Simulation summary

Crystal  Space group  Method  Remark  net magnetic moment μ [μ_B/atom]
Y<sub>6</sub>Se<sub>5</sub>  C2/m, No. 12  r2SCAN meta-GGA  -  0.00
ThCoH<sub>8</sub>  Fm-3m, No. 225  r2SCAN meta-GGA  -  0.00
PdPtCd<sub>2</sub>  P4/mmm, No. 123  r2SCAN meta-GGA  -  0.00
Sr<sub>2</sub>Sb  I4/mmm, No. 139  r²SCAN+rVV10  -  0.00
Pb(HCO2)2  Fmm2  r2SCAN meta-GGA  -  0.00
Al<sub>4</sub>CrO<sub>5</sub>(OH)<sub>5</sub>  P2<sub>1</sub>/m, No. 11  r²SCAN+rVV10  -  0.00
Mg<sub>3</sub>Hg<sub>2</sub>In  Pmma, No. 51  r2SCAN meta-GGA  -  0.00
cubic perovskite BaPbO<sub>3</sub>  -  r²SCAN+rVV10  -  0.00
RbHf<sub>2</sub>Se<sub>6</sub>  Immm, No. 71  r²SCAN+rVV10  -  0.00
Zr2TiMoGa2  Immm  r2SCAN meta-GGA  -  0.00
LiTaMoO6  P-421m  r2SCAN meta-GGA  -  0.00
La2S3  Pnma  r²SCAN+rVV10  -  0.00
Tl<sub>2</sub>Ni<sub>2</sub>Te<sub>3</sub>  I4/mmm, No. 139  r²SCAN+rVV10  the magnetic order is undecided  0.00
ScGaH  Cmcm  r2SCAN meta-GGA  -  0.00
Pb6O(BO3)3F  Pbcm  r2SCAN meta-GGA  -  0.00
LaRuRhSi<sub>2</sub>  I-4m2, No. 119  r²SCAN+rVV10  -  0.00